Crystal; System; Theory; Remark; Stable charge state throughout the Ge band gap [e]
a Ge dangling bond (backed by three O) with As in place of the Ge near the interface of GeO2 on Ge(001); 3.6 Å into the amorphous GeO2 from interface 2; r2SCAN meta-GGA; "one site in one model; shallow levels aren't counted"; 0.00
interstitial H near the interface of HfO2 on Ge(001); 0.2 Å into the amorphous HfO2 from interface 1, the upper (001) face of Ge against HfO2, bonded to 1 O at charge +1, bonded to 1 O at charge -1; r2SCAN meta-GGA; "one site in one model; shallow levels aren't counted; includes a wider rearrangement of the stack"; 1